Simulation summary

* C dangling bond (three Si back bonds) near the interface of SiO₂ with the polar faces of 4H-SiC, 0.8 Å into the 4H-SiC from interface 2, the C face, (000-1), of 4H-SiC against SiO2, total charge 0, reaction: C-H + H′2 → C-H′ + HH′: RPBE (remark: one path at one site in one model; the same calculation in HSE06 missed its lab check) energy of the reaction's starting structure, taking the isolated uncharged passivated site plus H₂ in vacuum as zero 0.19 eV, transition state (TS) energy with the non-interacting neutral passivated defect and H₂ gas molecule as the reference 3.74 eV, final-state energy minus the summed energies of the separate neutral passivated site and gas-phase H₂ molecule 0.37 eV